DFT results

| Crystal | Space group | Case | Method | Remark | ⁷⁵As A-tensor principal value closest to zero [MHz] | ⁷⁵As hyperfine principal component A_2 (ordered by magnitude) [MHz] | Arsenic-75 hyperfine tensor eigenvalue with the largest absolute value [MHz] |
|---|---|---|---|---|---|---|---|
| wurtzite GaN | P63mc | As on N's site next to Zn on Ga's site, charge 0, spin 1/2, about Cs symmetry, nucleus: As with 3 Ga at 2.28 to 2.29 Å and 1 Zn at 2.37 Å, part of the defect and with the most spin | DFT-HSE06 | the isotropic part lacks core polarization; in a test radical the isotropic part was over 25% off the all-electron value | -106 | -106 | 479 |
| zinc-blende GaAs | F-43m | interstitial Co, charge +1, spin 1, about Td symmetry, nucleus: As with 4 Ga at 2.47 to 2.49 Å and 1 Co at 2.83 Å, 2.83 Å from the atom with the most spin, mean of 6 alike | DFT-HSE06 | the isotropic part lacks core polarization; in a test radical the isotropic part was over 25% off the all-electron value | 33.4 | 35.9 | 40.1 |